Simulation summary

crystal, symmetry, case, functional, remark, result
Ruddlesden-Popper Sr3Fe2O6, -, "(101) surface, d_slab = 3.7 Å", AM05, not the ground state; doubtful: it includes the strain energy of another functional's geometry, surface energy 0.84 J m⁻²
orthorhombic Sn4TeS7, Fmm2, -, rVV10, -, atomic volume 27.8 Å³ per atom
MgY3Ir2, P4/mmm, -, PET-MAD-S 1.6 (machine-learned potential), -, Voigt–Reuss–Hill shear modulus 33.78 GPa; Hill-averaged Young's modulus 86.80 GPa; C11 124.9 GPa; C12 63.24 GPa; C13 48.64 GPa; C33 70.00 GPa
tetragonal YTi2Co2, I4/mmm, "(100) surface, d_slab = 12.3 Å", DFT-PBEsol, -, work function 3.81 eV
TaPt2SSe5, P3m1, "neutral Pt vacancy (next to 3 S and 3 Se), 36-atom cell", mBEEF, -, density of states N(E) averaged over approximately EF ± 0.4 eV 0.446 states/eV per atom
pyrite-type palladium diselenide, -, "Be_Pd, 1-in-16 replacement", vdW-DF3-opt2, -, density of states N(E) averaged over approximately EF ± 0.4 eV 0.570 states/eV per atom
Mg2AgGa8, P4/mmm, -, HSE03, -, density of states N(E) averaged over approximately EF ± 0.4 eV 0.327 states/eV per atom
hexagonal Hf6PdIn2, P-62m, "Hf_i^{0}, vs. pure elements, 27 atoms/cell", DFT-r2SCAN, -, formation energy 4.69 eV
monoclinic MnRuRh2Ga2, Cm, -, DFT-PBEsol, -, heat of formation -0.46 eV atom⁻¹
tetragonal NaBa4CuC2O10, I-42m, "V_Ba^{0}, vs. pure elements, 36 atoms/cell", MACE-MPA-0 (machine-learned potential), -, formation energy 6.65 eV
monoclinic Li2ThTl2S4, C2/m, "Tl_i^{0}, periodic cell with 36 atoms", DFT-r2SCAN, -, theoretical maximum gap around the Fermi energy 1.687 eV; theoretical gap between the highest occupied and lowest unoccupied levels 0.000 eV
tetragonal MgY8S4, I4/m, -, DFT-HSE06, -, theoretical bandgap 0.00 eV
monoclinic CsAuTeSe2, C2/c, "(001) surface, d_slab = 3.6 Å", DFT-r2SCAN, -, E_vac − E_VBM 5.04 eV
hexagonal CaNi4B, P6/mmm, "Al_B, 1-in-6 replacement", DFT-HSE06, doubtful: it includes the strain energy of another functional's geometry, energy of substitution 1.05 eV
tetragonal Co2NiCu2, I4mm, "(110) surface, d_slab = 6.9 Å", vdW-DF-cx, -, work function 4.46 eV
monoclinic Sc2SiGe, Pm, -, DFT-r2SCAN, -, mass density 4.255 g/cm^3; mean distance to the closest neighbouring atom 2.640 Å; mean interatomic distance between silicon and its 2 nearest neighbouring atoms 2.515 Å; mean interatomic distance between germanium and its 2 nearest neighbouring atoms 2.515 Å
monoclinic Cd3Zn2Se2Te3, Cm, "Hg_Cd (next to 4 Se), 1-in-9 replacement", PET-OMat-S+D3(BJ) (machine-learned potential), -, energy of substitution 0.81 eV
Sc5Pd4Al, -, "film, in (101) orientation,, slab thickness ca. 10 Å, Miller indices {510} in the underlying cubic lattice, Au substitution at the outermost Pd positions", r²SCAN-L, -, work function 3.70 eV
tetragonal Y5Ag, P4/mmm, "(101) surface, d_slab = 13.6 Å", r²SCAN+rVV10, -, work function 3.10 eV
NaCl-type indium(III) phosphide, -, "Ir_In, doped with 12.5% iridium", optB88-vdW, -, density of states N(E) averaged over approximately EF ± 0.4 eV 0.600 states/eV per atom
rhombohedral Ta3Ru4Al, R-3m, "Mn_Ta (8-fold site), 1-in-12 replacement", MACE-MPA-0 (machine-learned potential), -, energy of substitution -0.59 eV
orthorhombic MgCd2S3, Cmc21, "(100) surface, d_slab = 6.1 Å", HSEsol+SOC, -, theoretical bandgap 3.37 eV
tetragonal calcium silicon nitride, I-42d, "(110) surface, d_slab = 9.2 Å", vdW-DF3-opt1, -, EA 2.00 eV
MoTe2, P-6m2, "sheet, 3 layers", rVV10, -, cleavage energy Ecl 0.45 J m⁻²